Simulation summary

Crystal	Method	Stretched Ni-Cl bond length in the TS geometry (bond breaking) [Å]	Forming Cl-H bond distance at the TS [Å]	Magnitude of the imaginary vibrational wavenumber at the saddle point, slab kept rigid [cm⁻¹]	Bader charge on the adsorbate in the transition state (net) [e]	E_ZPE(TS) − E_ZPE(IS) [eV]
reaction of adsorbed NiCl with adsorbed H to give adsorbed Ni and adsorbed HCl on the Ni/Si-terminated (111) surface of NiSi	rev-vdW-DF2	4.55	1.62	772	-0.68	-0.11